DFT results

CuNi4O5 (I4/m), ion: O, by: vacancy, directions: 1 by r²SCAN+U (on a learned potential's structures, which DFT didn't relax again where its forces were small, with any size correction from that potential's own relaxations) (remark: here with no correction for the supercell's size) => O vacancy migration barrier along the lowest-energy path 2.98 eV
CaFe4Pt2 (P42/mnm) by r2SCAN => mean atomic volume 16 A^3/atom
Ni26Bi15S16 (P1) by r²SCAN+rVV10 => formation energy from the elements -0.3 eV atom⁻¹
Pd5Bi2 (C2/m), (20-1) surface by the study of adsorption in the RPA (on RPBE's orbitals and structures) => ΔE_RPA(top − best non-top site) for CO -0.02 eV
Fe5Al8 (I-43m) by r2SCAN => shear elastic modulus 55 GPa, modulus of elasticity 144 GPa
RhTaO4 (Pna21) by r2SCAN => mean atomic volume 11 A^3/atom
CaCu5 (10-10) (P6/mmm), slab: large by r2SCAN => H2O adsorption energy (r2SCAN) -0.86 eV, NH3 adsorption energy (r2SCAN) -0.77 eV, r2SCAN adsorption energy difference (H2O minus NH3) -0.090 eV
Co3PtN (Cmcm) by r2SCAN => shear elastic modulus 57 GPa, modulus of elasticity 154 GPa
Os2B3 (P63/mmc), temperature: 1600 by PET-MAD, by classical dynamics at 300 K => linear thermal expansion coefficient at room temperature from molecular dynamics with a universal interatomic potential 6.4 ×10⁻⁶ K⁻¹
FeGa7(BAs4O16)(AsO4)5 (C2) by r²SCAN+U => calculated band gap in the presence of spin-orbit coupling 3.53 eV
Hg2Sb2O7 (Fd-3m) by HSE06 => calculated minimum direct band gap 1.74 eV
Mg3Se2S (10-2) (C2) by r²SCAN+rVV10 => ionization potential 6.4 eV